DFT results

Within r²SCAN+rVV10, anatase TiO2 co-doped with 1 B on Ti and 1 F on O sites per 16 formula units (most favorable arrangement found, P1 symmetry, no external stress, a ≤ b in the ideal anatase frame) (remark: not checked against measurements) is found to have a lattice constant a of 3.780 Å, a lattice constant b of 3.787 Å, a lattice constant c of 9.450 Å, a volume per formula unit of 33.81 Å³ and a largest deviation of a cell angle from 90° of 0.9 degrees.
Within DFT-LDA, a perovskite cell of 8 CaTiO3 units with co-substitution of 6 Ca by Sr and 6 Ti by Zr (one SQS realization, zero-stress geometry, s.g. P1, a ≤ b ≤ c in pseudocubic notation) (remark: not checked against measurements) is found to have a lattice constant a of 3.971 Å, a lattice constant b of 3.982 Å, a lattice constant c of 4.015 Å and a volume per formula unit of 63.48 Å³.
Within r²SCAN+rVV10, Al,W-codoped polar orthorhombic HfO2 (Pca2₁) with 12.5% Al and 6.25% W on the cation sites (stress-free, Hf26Al4W2O64 SQS supercell, one configuration) (remark: not checked against measurements) is found to have a lattice constant a of 5.257 Å, a lattice constant b of 4.966 Å and a lattice constant c of 5.013 Å.
Within DFT-LDA, Li-Hf codoped zincblende GaN with 12.5% and 25% of the cations replaced, respectively (stress-free, Ga30Hf12Li6N48 SQS supercell, one configuration) (remark: not checked against measurements) is found to have a lattice constant a of 4.574 Å.
Within r2SCAN meta-GGA, the polar Pca2₁ phase of ZrO2 with 3.12 cat.% La and H on 1.56% of anion sites (stress-free, Zr31LaO63H SQS supercell, one configuration) (remark: not checked against measurements) is found to have a lattice constant a of 5.298 Å, a lattice constant b of 5.089 Å and a lattice constant c of 5.116 Å.
Within r²SCAN+rVV10, GaN:Mg,Zr (8.33 and 8.33 cat%, respectively), layered hexagonal structure with the layers fixed flat (epitaxially strained to the (0001) plane of the wurtzite phase at -2% biaxial strain, single Ga40Mg4Zr4N48 SQS) (remark: not checked against measurements) is found to have a lattice constant a of 3.168 Å and a lattice constant c of 5.207 Å.
AlN, layered hexagonal, buckling suppressed by constraint, Hf dopant on 6.25% and compensating V_cation on 2.08% of cation sites (epitaxially strained to the (0001) plane of the wurtzite phase at +3% biaxial strain, single Al44Hf3N48 SQS) was studied in DFT-LDA (remark: not checked against measurements), where its lattice constant a equals 3.216 Å and its lattice constant c equals 4.279 Å.
vacancy-compensated Mg-doped Pca2₁ Hf0.75Zr0.25O2, Mg on 6.25% of cation sites and vacancies on 3.12% of O sites (stress-free, Hf23Zr7Mg2O62 SQS supercell, one configuration) was studied in DFT-LDA (remark: not checked against measurements), where its lattice constant a equals 5.161 Å, its lattice constant b equals 4.991 Å and its lattice constant c equals 5.022 Å.
Zn/Ti co-doped rocksalt Al0.75Sc0.25N with 8.33% Zn and 8.33% Ti on the cation sites (stress-free, Al28Sc12Ti4Zn4N48 SQS supercell, one configuration) was studied in GGA-PBEsol (remark: not checked against measurements), where its lattice constant a equals 4.206 Å.
Li/Hf co-doped rocksalt AlN with 8.33% Li and 16.7% Hf on the cation sites (stress-free, Al36Hf8Li4N48 SQS supercell, one configuration) was studied in DFT-LDA (remark: not checked against measurements), where its lattice constant a equals 4.139 Å.
Li/P co-doped rocksalt AlN with 12.5% Li and 12.5% P on the cation sites (stress-free, Al36Li6P6N48 SQS supercell, one configuration) was studied in GGA-PBEsol (remark: not checked against measurements), where its lattice constant a equals 4.030 Å.
GaN (F-43m) was studied in GGA-PBEsol, where its lattice constant a equals 4.502 Å. When GaN (F-43m) is measured, a = 4.5 Å (cubic).